[r2SCAN] LaMg2TaO6 (P42/n): cell volume per atom = 11.7 Å³ per atom